First-principles data

## rhombohedral MgZn$_6$O$_7$ (R3m, No. 160), (0001) in-plane biaxial strain of +3%, no out-of-plane cell relaxation
DFT (PBEsol) results
theoretical minimum vertical band gap: 0.708 eV